Simulation summary

We ran rev-vdW-DF2 on MoVS₄ (P6̄m2) (using the MoVSe₄ cell parameters) and found that its spin polarisation of the electronic states near the Fermi level is -52.89 % and its maximum spin magnetic moment on a single atom is 0.799 μ_B.
When VSn₂S₆ (P3̄m1) (at 1 GPa) is calculated with rev-vdW-DF2, the spin polarisation of the electronic states near the Fermi level is 81.57 % and the maximum spin magnetic moment on a single atom is 1.155 μ_B.
We ran PBEsol on Ce₂RuAlO₆ (P4/mmm) and found that its spin polarisation of the electronic states near the Fermi level is 82.35 % and its maximum spin magnetic moment on a single atom is 0.821 μ_B.
When Cr2PAs (Pmn21) is calculated with PBE, the spin polarisation of the electronic states near the Fermi level is 29.50 % and the maximum spin magnetic moment on a single atom is 0.793 μ_B.
When MnNi2Si (Pm-3m) is calculated with LDA (remark: not the ground state), the spin polarisation of the electronic states near the Fermi level is -36.76 % and the maximum spin magnetic moment on a single atom is 3.596 μ_B.
When Mo₂VReS₈ (P6̄m2) (-1% (0001) biaxial strain) is calculated with PBE+D3(BJ), the spin polarisation of the electronic states near the Fermi level is -5.46 %, the elastic strain energy is 1.805 meV/atom and the mean in-plane stress σ∥ (positive = tensile) is -1.692 GPa.
When LuLaRu₆Sn₄ (P6/mmm) (at 3 GPa) is calculated with r2SCAN, the spin polarisation of the electronic states near the Fermi level is -25.07 % and the maximum spin magnetic moment on a single atom is 0.617 μ_B.
When TiVO₄ (Pc) (-1.5% (010) biaxial strain) is calculated with PW91 (remark: doubtful: the average over energy may be far from the value at the Fermi level itself, and can even change the other way), the spin polarisation of the electronic states near the Fermi level is 91.35 %.
We ran PBE on MnFeNiO4 (Imma) (at 7.5 GPa) (remark: doubtful: the average over energy may be far from the value at the Fermi level itself, and can even change the other way) and found that its spin polarisation of the electronic states near the Fermi level is 70.41 %.
When NbTi₃O₈ (C2/m) (ε_[100] = -2.4%, uniaxial) is calculated with revPBE (remark: doubtful: the run may have ended in a false, metastable or unconverged electronic or spin state), the spin polarisation of the electronic states near the Fermi level is 9.70 % and the maximum spin magnetic moment on a single atom is 0.055 μ_B.
We ran PBEsol on EuC6 (P63/mmc) and found that its spin polarisation of the electronic states near the Fermi level is 40.13 % and its maximum spin magnetic moment on a single atom is 6.652 μ_B.
When a sheet of MoZrTaS₆ (using the MoZrTaSe₆ cell parameters) is calculated with WC (remark: doubtful), the spin polarisation of the electronic states near the Fermi level is 16.28 %.